Computed values

WTaCN in Pmm2 ((001) in-plane biaxial strain of +1%) was studied in DFT-PBEsol, where its a equals 2.876 Å, its lattice constant b equals 2.950 Å, its c equals 5.024 Å, its crystal density equals 15.23 g/cm³, its avg. NN distance rNN equals 2.213 Å and its shortest Ta–neighbor distance in the first coordination shell equals 2.224 Å. K4SnS4 in P-43m was studied in DFT-PBEsol, where its Voigt–Reuss–Hill shear modulus equals 9.18 GPa, its isotropic Young's modulus in the Voigt–Reuss–Hill (VRH) scheme equals 23.73 GPa, its C11 equals 34.65 GPa, its C12 equals 11.32 GPa and its C44 equals 7.81 GPa.